{"compound": "VPd9Sn2", "space_group": "P4/mmm", "method": "r²SCAN+D3(BJ)-ATM", "density of states within about 0.4 eV of the Fermi level [states/eV per atom]": 0.469, "spin polarisation near the Fermi level [%]": 35.50, "largest spin moment on one atom [μB]": 1.613}
{"compound": "Ta3W3B4", "space_group": "Cm", "system": "B-site N (N_B) (site 1 of 3), 1 in 12", "method": "r²SCAN+rVV10", "density of states within about 0.4 eV of the Fermi level [states/eV per atom]": 0.320}
{"compound": "TiTa2WN4", "space_group": "P3m1", "system": "Nb substituting for Ta (site 1 of 2), 1 in 8", "method": "DFT (PBEsol)", "density of states within about 0.4 eV of the Fermi level [states/eV per atom]": 0.253}
{"compound": "YScSe2", "space_group": "P-3m1", "method": "TM", "density of states within about 0.4 eV of the Fermi level [states/eV per atom]": 0.635}
{"compound": "Ag3Cu3Sn2", "space_group": "P4mm", "system": "Sn-site Cd (Cd_Sn) (next to 4 Ag and 8 Cu), 1 in 8", "method": "vdW-DF2", "density of states within about 0.4 eV of the Fermi level [states/eV per atom]": 0.275}
{"compound": "In3Te4", "space_group": "R-3m", "system": "Sc substituting for In (site 1 of 2), 8.33% Sc", "method": "DFT-LDA", "density of states within about 0.4 eV of the Fermi level [states/eV per atom]": 0.303}
{"compound": "MgZrPd2", "space_group": "Cmcm", "method": "HSE06 hybrid DFT", "density of states within about 0.4 eV of the Fermi level [states/eV per atom]": 0.522}
{"compound": "Mg2Ir5CoB2", "space_group": "P4/mbm", "method": "DFT (PBEsol)", "density of states within about 0.4 eV of the Fermi level [states/eV per atom]": 0.564, "spin polarisation near the Fermi level [%]": -27.85, "largest spin moment on one atom [μB]": 1.842}